{"formula": "initially bare bixbyite In2O3(111), after adsorbing 0.6 HCl per nm²", "case": "1.78 nm² cell", "xc": "r²SCAN+rVV10", "remark": "from a provisional projection", "mean Cl-In ICOHP for added chlorine bonded to 2 In [eV]": -2.63, "ICOBI_avg (Cl–In) for added Cl with 2 Cl–In bonds": 0.37}
{"formula": "surface reaction SiH3Cl(a) → SiH3(a) + Cl(a) on the Si termination of CoSi2(111) in the presence of 16.1 preadsorbed Si atoms per nm²", "case": "1.12 nm² of surface per periodic cell", "xc": "r²SCAN+rVV10//rev-vdW-DF2", "remark": "not checked against measurements", "surface reaction energy ΔE, each adsorbate in its own cell [eV]": -1.15}
{"formula": "a-HfO2 (6.7 OH/nm²)", "case": "reaction [C2H5O]* + Hf(NMe2)4 → NMe2* + [C2H5O]Hf(NMe2)3 (Hf(NMe2)4 = tetrakis(dimethylamido)hafnium) at a full inhibitor layer of ethanol (bound by EtOH + OH* → C2H5O* + H2O; 5.9 per nm²), cell footprint 1.19 nm²", "xc": "r²SCAN+rVV10", "remark": "not checked against measurements; one patch of a glass that a learned potential made", "adsorbed-product state energy with respect to the isolated reactants [eV]": -0.28, "ΔE, separated reactants → separated products [eV]": 0.43}
{"formula": "α-SnO", "sg": "P4/nmm", "case": "Li on Sn's site", "xc": "HSE06 + a hydrogenic model with r²SCAN's band mass", "remark": "an unsure finite-size correction; this method missed its lab check", "transition level ε(-1/0) measured from the VBM [eV]": 0.11, "transition level ε(-1/0) measured down from the CBM [eV]": 0.23}
{"formula": "a-SiO2 (4.1 OH/nm²)", "case": "C atom (in a molecule with no bond to the surface; bonded to 2 O and C) of intact adsorbed acetic acid, adsorbed at an areal density of 0.69/nm²", "xc": "HSE06 ΔSCF on r²SCAN+rVV10 geometries", "remark": "its lab check passed, but had no case like this; one small patch, and a learned potential made the glass; the surface is metastable, as it has a lower form", "C 1s core-electron binding energy (CEBE) from the adsorbate-free substrate's vacuum level on a scale anchored to one measured line [eV]": 295.57}
{"formula": "Ir(C2H4)2(ads) → Ir(C2H4)(ads) + C2H4(ads) on Ir(111)", "xc": "rev-vdW-DF2", "remark": "this method missed its lab check", "activation barrier relative to the adsorbed reactant [eV]": 0.26}
{"formula": "amorphous phase of In-Ga-Zn-O with 2:2:1 cation stoichiometry", "case": "O atom (bonded to 1 In and 2 Ga at 1.81 to 2.09 Å), quenched structure 2, no defects", "xc": "HSE06 on r²SCAN geometries", "remark": "such values missed their lab check; a learned potential made the glass", "oxygen-17 quadrupolar coupling C_Q [MHz]": 5.34}
{"formula": "amorphous In-Ga-Zn oxide (In:Ga:Zn = 3:1:1)", "case": "O atom (bonded to 1 In and 2 Ga; 3.15 Å from the defect) at interstitial H (charge -1; as a hydroxyl; nearest metals In at 2.6 Å, In at 2.6 Å, In at 3.2 Å, Ga at 3.3 Å and Zn at 3.7 Å)", "xc": "LAK on r²SCAN geometries", "remark": "such values missed their lab check; a learned potential made the glass; metals trap two of the electrons, and in HSE06 such forms are almost never as stable as charge +1", "oxygen-17 quadrupolar coupling C_Q [MHz]": 4.30}
{"formula": "Si:Te (Fd-3m, [Te] = 7.7×10²⁰ cm⁻³, 1.56% of Si sites)", "case": "neutral dopants in a periodic supercell, undoped r2SCAN lattice parameters, without SOC", "xc": "HSE06 on r²SCAN geometries", "remark": "not checked against measurements", "valence-band shift ΔE_v relative to the undoped crystal, aligned at the host cores [eV]": -0.081, "band-unfolding weight of the VBM state [%]": 98, "Te contribution to the valence band maximum [%]": 2.8, "CBM energy of the doped crystal relative to the pristine CBM, after alignment at the host cores [eV]": -0.214, "CBM spectral weight [%]": 77, "atom-projected weight of Te at the conduction band edge E_C [%]": 9.8}
{"formula": "a-Si3N4 surface bearing 4.3 NH2 groups and 4.3 NH groups per nm²", "case": "reaction N-H* + MoCp2H2 → N-MoH2(C5H5)* + CpH (MoCp2H2 = bis(cyclopentadienyl)dihydridomolybdenum), 10 Pa gas pressure, 1.16 nm² cell", "xc": "transition-state theory on optB88-vdW//r²SCAN+rVV10", "remark": "not checked against measurements; its edge-sharing tetrahedra may be unusually reactive; one patch of a glass that a learned potential made; the slab has a lower form", "Arrhenius desorption energy E_des of the gaseous product, T = 250 °C [eV]": 1.09, "lg(k_des/s⁻¹) for gaseous product desorption, T = 250 °C": 8.3}
{"formula": "adsorbate-free Mo(110)", "case": "C atom (bonded to 3 H and C; C-C 1.53 Å) of intact adsorbed ZnEt2, adsorbed at an areal density of 0.89/nm²", "xc": "PBEsol ΔSCF on r²SCAN+rVV10 geometries", "remark": "its lab check passed, but had no case like this; at best metastable, as a reacted form is lower; a charge-transfer final state, so the main line may lie higher", "carbon 1s electron binding energy below the Fermi level after calibration against a single experimental peak [eV]": 284.36}
{"formula": "a free-standing (100) film of 6 cation layers cut from antipolar orthorhombic (Pbca) ZrO2", "case": "indexed on a 10.1 × 5.3 × 5.1 Å cell, 1×2 cell, bare", "xc": "r²SCAN+rVV10", "remark": "not checked against measurements; the k-mesh can miss a band edge", "EA (bulk band edge, mean of both faces) [eV]": 3.41}
{"formula": "isolated Mn⁰–Y⁰ atom pair", "case": "positive sign corresponds to δ+ on Y, lowest electronic state obtained", "xc": "scalar-relativistic r²SCAN", "μ(R = 0.6 Å) [D]": -2.97, "μ(R = 0.7 Å) [D]": -2.61, "μ(R = 0.8 Å) [D]": 0.72, "μ(R = 0.9 Å) [D]": 0.26, "μ(R = 1 Å) [D]": 0.02, "μ(R = 1.1 Å) [D]": 0.03}
{"formula": "the reaction Ti(HN(CH3)2)(N(CH3)2)2(NH2)(Cp)* → Ti(N(CH3)2)2(NH2)(Cp)* + HN(CH3)2* on N/Ti-terminated TiN(100)", "xc": "harmonic transition-state theory on optB88-vdW//rev-vdW-DF2", "remark": "the same calculation in rev-vdW-DF2 missed its lab check on barriers", "log10(k_1/s⁻¹), forward step, T = 200 °C": 13.0, "log10(k_1/s⁻¹), forward step, T = 300 °C": 13.0, "log10(k_1/s⁻¹), forward step, T = 400 °C": 13.0, "log10 of the reverse rate coefficient in s⁻¹ per surface site at 300 °C, for unit coverages of the reacting species": -3.0}
{"formula": "ilmenite phase of SrSnO3", "case": "fully relaxed", "xc": "LDA", "remark": "not checked against measurements; the ilmenite-type cell's phonons weren't tested", "energy above the perovskite phase [meV per formula unit]": 304.3}
{"formula": "amorphous phase of In-Ga-Zn-O with 2:1:2 cation stoichiometry", "case": "O atom (bonded to 1 In and 3 Zn; 3.73 Å from the defect) at interstitial H (charge +1; as a hydroxyl; nearest metals Ga at 2.3 Å, Ga at 2.3 Å, Zn at 2.7 Å, In at 2.8 Å and Zn at 3.0 Å)", "xc": "r²SCAN", "remark": "not checked against measurements; a learned potential made the glass; without the cell's charged background, about 0.2 eV higher per unit of positive charge; with the core hole its sign may differ", "initial-state O 1s core-level binding energy shift relative to the O average in the defect-free film [eV]": -0.37, "initial-state chemical shift of the O 1s XPS binding energy from the same atom's defect-free value [eV]": 0.14}